First-principles data

elementary step SiHI* + * → SiI* + H* on Cu(111) | rev-vdW-DF2 | Si-H separation at the saddle point for the dissociating bond: 1.99 Å | ν‡ (magnitude of the imaginary frequency, fixed slab): 443 cm⁻¹ | transition-state net Bader charge of the adsorbate: 0.03 e | zero-point energy correction to the forward activation energy: -0.07 eV
dissociation of SiHCl$_2$* into SiCl$_2$* and H* on the Si-terminated TiSi(210) surface (lattice parameters b < c < a) | rev-vdW-DF2 | Si-H separation at the saddle point for the dissociating bond: 2.01 Å | ν‡ (magnitude of the imaginary frequency, fixed slab): 665 cm⁻¹ | transition-state net Bader charge of the adsorbate: -0.73 e | zero-point energy correction to the forward activation energy: -0.08 eV
the reaction SiHOCH(CH2N(CH3)2)(CH3)* → SiOCH(CH2N(CH3)2)(CH3)* + H* on Ni/Si-terminated NiSi(010) (axes b < a < c) | rev-vdW-DF2 (remark: the surface itself rearranges; the barrier may be too low, as DFT didn't follow the whole path) | Si-H separation at the saddle point for the dissociating bond: 2.69 Å | ν‡ (magnitude of the imaginary frequency, fixed slab): 436 cm⁻¹ | transition-state net Bader charge of the adsorbate: 0.14 e | zero-point energy correction to the forward activation energy: -0.06 eV
the reaction SiH3N(CH3)2* → SiH2N(CH3)2* + H* on Si/Ti-terminated C54-TiSi2(131) (axes a < b < c) | rev-vdW-DF2 | Si-H separation at the saddle point for the dissociating bond: 1.87 Å | ν‡ (magnitude of the imaginary frequency, fixed slab): 193 cm⁻¹ | transition-state net Bader charge of the adsorbate: -0.63 e | zero-point energy correction to the forward activation energy: -0.05 eV
the reaction Si2H6* + Cl* → SiH3SiH2* + HCl* on Si-terminated ZrSi2(021) (axes c < a < b) | rev-vdW-DF2 | Si-H separation at the saddle point for the dissociating bond: 1.99 Å | length of the forming H-Cl bond in the transition state: 1.51 Å | ν‡ (magnitude of the imaginary frequency, fixed slab): 702 cm⁻¹ | transition-state net Bader charge of the adsorbate: -0.42 e | zero-point energy correction to the forward activation energy: -0.13 eV
Si$_2$H$_6$* → SiH$_3$SiH$_2$* + H* on acac-precovered Ru(0001) (1.9 acac/nm²), 1.59 nm² cell, acac: acetylacetonate | rev-vdW-DF2 | Si-H separation at the saddle point for the dissociating bond: 2.18 Å | ν‡ (magnitude of the imaginary frequency, fixed slab): 272 cm⁻¹ | transition-state net Bader charge of the adsorbate: 0.54 e | zero-point energy correction to the forward activation energy: -0.03 eV
dissociation of adsorbed SiHOC(CH$_3$)(CHC(CH$_3$)(O)) into adsorbed SiOC(CH$_3$)(CHC(CH$_3$)(O)) and an adsorbed H atom on the (111) surface of Mo | rev-vdW-DF2 (remark: the barrier may be far too high, as the path may not begin at the reactant's lowest pose) | Si-H separation at the saddle point for the dissociating bond: 1.76 Å | ν‡ (magnitude of the imaginary frequency, fixed slab): 384 cm⁻¹ | transition-state net Bader charge of the adsorbate: -1.52 e | zero-point energy correction to the forward activation energy: -0.05 eV
the reaction Si2H6* + Cl* → SiH3SiH2* + HCl* on Si-terminated tetragonal WSi2(112) | rev-vdW-DF2 (remark: a lower path, on which other bonds change too, may exist) | Si-H separation at the saddle point for the dissociating bond: 1.80 Å | length of the forming H-Cl bond in the transition state: 1.72 Å | ν‡ (magnitude of the imaginary frequency, fixed slab): 799 cm⁻¹ | transition-state net Bader charge of the adsorbate: -0.39 e | zero-point energy correction to the forward activation energy: -0.10 eV
the reaction SiH2N(CH3)2* → SiHN(CH3)2* + H* on Si-terminated IrSi(011) (axes b < a < c) | rev-vdW-DF2 | Si-H separation at the saddle point for the dissociating bond: 1.57 Å | ν‡ (magnitude of the imaginary frequency, fixed slab): 36 cm⁻¹ | transition-state net Bader charge of the adsorbate: 0.28 e | zero-point energy correction to the forward activation energy: -0.01 eV
the reaction SiHI3* → SiI3* + H* on Si-terminated TaSi2(10-12) | rev-vdW-DF2 | Si-H separation at the saddle point for the dissociating bond: 1.60 Å | ν‡ (magnitude of the imaginary frequency, fixed slab): 161 cm⁻¹ | transition-state net Bader charge of the adsorbate: -0.22 e | zero-point energy correction to the forward activation energy: -0.03 eV
the reaction SiH4* + Cl* → SiH3* + HCl* on Si-terminated PtSi(011) (axes b < a < c) | rev-vdW-DF2 (remark: a lower path, on which other bonds change too, may exist) | Si-H separation at the saddle point for the dissociating bond: 1.99 Å | length of the forming H-Cl bond in the transition state: 1.60 Å | ν‡ (magnitude of the imaginary frequency, fixed slab): 958 cm⁻¹ | transition-state net Bader charge of the adsorbate: -0.25 e | zero-point energy correction to the forward activation energy: -0.11 eV
the reaction SiHCH2CHCH2* → SiCH2CHCH2* + H* on Ni-terminated δ-Ni2Si(100) (axes b < a < c) | rev-vdW-DF2 | Si-H separation at the saddle point for the dissociating bond: 2.71 Å | ν‡ (magnitude of the imaginary frequency, fixed slab): 241 cm⁻¹ | transition-state net Bader charge of the adsorbate: 0.04 e | zero-point energy correction to the forward activation energy: -0.05 eV
H abstraction from adsorbed SiH$_2$OC(CH$_3$)(CHC(CH$_3$)(O)), giving SiHOC(CH$_3$)(CHC(CH$_3$)(O))* + H*, on Co/Si-terminated CoSi(100) | rev-vdW-DF2 | Si-H separation at the saddle point for the dissociating bond: 2.54 Å | ν‡ (magnitude of the imaginary frequency, fixed slab): 265 cm⁻¹ | transition-state net Bader charge of the adsorbate: -0.59 e | zero-point energy correction to the forward activation energy: -0.09 eV
surface reaction Si$_2$H$_6$* + Br* → SiH$_3$SiH$_2$* + HBr* on the Si-terminated (112) surface of tetragonal MoSi$_2$ | rev-vdW-DF2 (remark: a lower path, on which other bonds change too, may exist) | Si-H separation at the saddle point for the dissociating bond: 1.81 Å | length of the forming H-Br bond in the transition state: 1.84 Å | ν‡ (magnitude of the imaginary frequency, fixed slab): 652 cm⁻¹ | transition-state net Bader charge of the adsorbate: -0.33 e | zero-point energy correction to the forward activation energy: -0.10 eV
elementary step SiHCl$_3$* + * → SiCl$_3$* + H* on Rh(211) | rev-vdW-DF2 (remark: it probably has a faster way to split; further bonds break past the saddle) | Si-H separation at the saddle point for the dissociating bond: 1.59 Å | ν‡ (magnitude of the imaginary frequency, fixed slab): 108 cm⁻¹ | transition-state net Bader charge of the adsorbate: -0.07 e | zero-point energy correction to the forward activation energy: -0.08 eV
dissociation of SiH$_3$N(CH$_3$)$_2$* into SiH$_2$N(CH$_3$)$_2$* and H* on the Si-terminated HfSi(210) surface (lattice parameters b < c < a) | rev-vdW-DF2 | Si-H separation at the saddle point for the dissociating bond: 2.04 Å | ν‡ (magnitude of the imaginary frequency, fixed slab): 533 cm⁻¹ | transition-state net Bader charge of the adsorbate: -0.76 e | zero-point energy correction to the forward activation energy: -0.08 eV
splitting of surface-bound SiH into adsorbed hydrogen and silicon atoms on W(110) | rev-vdW-DF2 (remark: the saddle is mainly another motion than the bond's breaking) | Si-H separation at the saddle point for the dissociating bond: 1.75 Å | ν‡ (magnitude of the imaginary frequency, fixed slab): 227 cm⁻¹ | transition-state net Bader charge of the adsorbate: -0.43 e | zero-point energy correction to the forward activation energy: -0.06 eV
the reaction SiHCH2CHCH2* → SiCH2CHCH2* + H* on Si-terminated NiSi2(111) | rev-vdW-DF2 | Si-H separation at the saddle point for the dissociating bond: 2.00 Å | ν‡ (magnitude of the imaginary frequency, fixed slab): 891 cm⁻¹ | transition-state net Bader charge of the adsorbate: -1.11 e | zero-point energy correction to the forward activation energy: -0.10 eV
elementary step SiH$_2$OH* + * → SiHOH* + H* on Mo$_3$Si(110) with Si termination | rev-vdW-DF2 | Si-H separation at the saddle point for the dissociating bond: 2.32 Å | ν‡ (magnitude of the imaginary frequency, fixed slab): 445 cm⁻¹ | transition-state net Bader charge of the adsorbate: -0.35 e | zero-point energy correction to the forward activation energy: -0.05 eV